First-principles data

| formula | system | method | remark | s contribution to the local spin moment in the PAW sphere [electrons] | p-projected spin density integrated over the atomic PAW sphere [electrons] | d component of the site-projected spin magnetisation (PAW sphere) [electrons] |
|---|---|---|---|---|---|---|
| InGaZnO4 (amorphous, low density, 4.75 g/cm³) | Ga atom (neighbours O at 1.82, 1.84 and 1.84 Å; H at 1.62 Å; nearest metal Zn at 2.71 Å; 1.62 Å from the defect) at an O vacancy holding one H (charge 0; as H on metal; the missing O was bonded to 1 In, 1 Ga and 1 Zn; nearest metals In at 1.8 Å, Zn at 2.0 Å, Ga at 2.3 Å, In at 3.7 Å and Zn at 4.1 Å) | DFT-r2SCAN | a learned potential made the glass; this form is never the stable one in HSE06 | 0.030 | 0.049 | 0.007 |